First-principles data

At the r²SCAN on r²SCAN+rVV10 geometries level, a surface Rh atom (bonded to 9 Rh, and to S of the adsorbate; 0.1 Å above the adsorbate-free surface's top heavy atom; one of 3 alike) beside reacted SOCl2 (split into OS (on Rh) and 2 × Cl (on Rh)) on uncovered (111) face of rhodium (coverage 1.01 × 10¹⁴ cm⁻²) (remark: other products may be lower) shows an initial-state Bader charge of Rh (no core hole) of 0.02 e, an atoms-in-molecules (AIM) charge on Rh with the core vacancy present and its charge counted of -0.09 e and a difference between the highest and lowest initial-state Rh 3d5/2 shifts of like atoms of 0.08 eV.